Simulation summary

Task: estimate the HSE06+BSE result for ZnLa₂BaO₅ in I4/mcm (remark: doubtful).
Answer: exciton binding energy (lowest direct state) 0.463 eV and 589 nm refractive index with excitonic contributions included 2.150